{"formula": "e + BF → B+ + F- + e (ion-pair production, gas phase)", "xc": "r2SCAN-D4//ωB97X-D3(BJ)", "remark": "not checked against measurements", "thermochemical threshold at 0 K [eV]": 13.20}
{"formula": "zinc(II) sulfide", "sg": "F4̄3m", "case": "four-layer hexagonal inclusion on (111), both boundaries taken together, periodic images 50 Å apart", "xc": "r2SCAN meta-GGA", "remark": "not checked against measurements; a shift away from the gap comes only from the repetition", "calculated BGN [eV]": -0.010, "valence band edge shift with respect to the perfect crystal [eV]": 0.008, "E_CBM − E_CBM(perfect crystal) [eV]": 0.018}
{"formula": "O-covered Cu(110) at a coverage of 1.4 O atoms/nm², starting from the clean surface", "case": "reaction O(g) → O(surface), 0.72 nm² supercell", "xc": "r2SCAN+rVV10", "remark": "this method missed its lab check", "mean differential reaction energy over the range from zero to this coverage [eV]": -4.68}
{"formula": "reaction SiH2Cl2* → SiH2Cl* + Cl* on Co/Si-terminated CoSi(100) precovered with 8.5 Cl per nm²", "case": "supercell area of 1.17 nm²", "xc": "RPBE//rev-vdW-DF2", "remark": "the surface itself rearranges; it may split as it lands; the layer rearranges into a higher form than its reference, and a lower one may exist; the reactant is unbound in this method, so this means little", "intrinsic activation energy of the surface step, from the adsorbed reactant [eV]": 4.25}
{"formula": "bare (111) facet of bixbyite-structured In₂O₃", "case": "ligand transfer O* + BF3 → O-BF2* + F*, which hands F to a top In atom (originally bonded to 5 O), 1.78 nm² supercell", "xc": "ωB97M-V//r2SCAN+rVV10", "remark": "not checked against measurements; the ligand ends on another atom", "ΔE_rxn (separated reactants → product) [eV]": -1.72}
{"formula": "isolated system of two neutral boron atoms", "case": "lowest electronic state found, unrestricted calculation", "xc": "scalar-relativistic r2SCAN", "net number of unpaired electrons at 1.2 Å": 4, "net number of unpaired electrons at 1.3 Å": 4}
{"formula": "an O vacancy near the interface of amorphous HfO2 on amorphous InGaZnO4", "case": "6.5 Å into the amorphous InGaZnO4 from interface 2, at a site bonded to 1 Ga + 1 In + 1 Zn", "xc": "r2SCAN meta-GGA", "remark": "one site in one model; one charge is only metastable; the glass itself may hold the carrier; a nearby site is lower; a lower state of another sort isn't counted; a lower structure may be missing; the same calculation in HSE06 missed its lab check", "(+2/+1) charge transition level above the a-InGaZnO₄ VBM [eV]": 1.62}
{"formula": "oxygen vacancy (V_O) close to the interface between amorphous HfO₂ and amorphous In₃GaZn₂O₈", "case": "1.2 Å into the amorphous In3GaZn2O8 from interface 1, total charge +1, reaction: H in the O vacancy → the vacancy + H on a nearby anion", "xc": "HSE06 hybrid DFT", "remark": "one path at one site in one model; not checked against measurements", "activation barrier in the forward direction [eV]": 0.88}
{"formula": "nickel monosilicide", "sg": "Pnma", "case": "interstitial hydrogen atom, ground-state site, H source gas: H₂", "xc": "PBEsol on rescaled r2SCAN geometries", "remark": "not checked against measurements", "solution energy E_sol excluding zero-point energy [eV]": 0.79, "energy of dissolution (r2SCAN ZPVE included) [eV]": 0.82}
{"formula": "an isolated pair of neutral Si and La atoms", "case": "lowest electronic state found, relative to the separate atoms", "xc": "scalar-relativistic r2SCAN", "remark": "not checked against measurements", "pair potential V(r) at r = 0.25 Å [eV]": 8256.6, "pair potential V(r) at r = 0.3 Å [eV]": 5484.5, "pair potential V(r) at r = 0.35 Å [eV]": 3724.0, "pair potential V(r) at r = 0.4 Å [eV]": 2596.6, "pair potential V(r) at r = 0.45 Å [eV]": 1875.5, "pair potential V(r) at r = 0.5 Å [eV]": 1398.9}
{"formula": "a-SiO₂ with OH coverage of 4.1 nm⁻²", "case": "C atom (in a molecule with no bond to the surface; bonded to 3 H and Hf) of intact adsorbed Hf(MeCp)2Me(OMe), adsorbed at a surface density of 0.69 × 10¹⁴ per cm²", "xc": "HSE06 ΔSCF on r2SCAN+rVV10 geometries", "remark": "not checked against measurements; one small patch, and a learned potential made the glass; the surface is metastable, as it has a lower form", "core-level C 1s binding-energy shift (relative to C bonded to 3 H and Hf in gaseous Hf(MeCp)2Me(OMe)) [eV]": 0.35}
{"formula": "CaRh₂B₂", "sg": "Fddd", "case": "crystal structure from r²SCAN, cell edges a, b, c in order of increasing length", "xc": "r2SCAN + SOC", "(ρ₀λ)_a, constant mean free path [×10⁻¹⁶ Ω m²]": 35.3, "b-axis ρ₀λ figure of merit in the constant-mean-free-path approximation [×10⁻¹⁶ Ω m²]": 33.0, "c-axis ρ₀λ figure of merit in the constant-mean-free-path approximation [×10⁻¹⁶ Ω m²]": 65.8, "product of bulk resistivity and electron mean free path ρ_0λ (constant λ, conductivity averaged over directions) [×10⁻¹⁶ Ω m²]": 40.6}
{"formula": "bond scission in SiH₂Br₂* yielding SiHBr₂* + H* on hexagonal MoSi₂(101̄1) terminated by Si atoms", "xc": "RPBE//rev-vdW-DF2", "remark": "not checked against measurements; the surface itself rearranges", "reaction energy for separately adsorbed reactants and products [eV]": -0.45}
{"formula": "splitting of chemisorbed SiClI₃ into adsorbed SiClI₂ and an iodine adatom on Si-terminated NiSi₂(111)", "xc": "RPBE//rev-vdW-DF2", "transition-state energy referenced to the vapor-phase reactant [eV]": 0.72}
{"formula": "amorphous In-Ga-O with In:Ga = 1:1", "case": "O atom (bonded to 2 In and 2 Ga; 3.37 Å from the defect) at interstitial H (charge -1; as a hydroxyl; nearest metals Ga at 2.5 Å, In at 2.7 Å, Ga at 2.8 Å, In at 3.1 Å and Ga at 3.3 Å)", "xc": "r2SCAN meta-GGA", "remark": "such values missed their lab check; a learned potential made the glass; it may ionize in a larger cell; metals trap two of the electrons, and in HSE06 such forms are almost never as stable as charge +1; includes a lasting rearrangement of the glass; the sign means little, as η is near 1", "¹⁷O quadrupole coupling constant (C_Q) [MHz]": 3.17, "electric field gradient asymmetry parameter": 0.96}
{"formula": "H₂SO₄-mediated Si–O bond hydrolysis in SiF₃–OSiH₃ (SiO₂ cluster model) in water", "case": "with 3 extra water molecules treated explicitly, 1 mol L⁻¹ preassembled etchant, via an associative pathway", "xc": "ωB97M-V/C-PCM//B3LYP-D4", "remark": "this method missed its lab check", "effective activation Gibbs energy at 25 °C (maximum rise above the lowest preceding minimum, reactants included) [kJ/mol]": 54.8, "log10 of the per-bond transition state theory rate in s⁻¹ at 25 °C with 1 M preformed etchant complex": 3.2}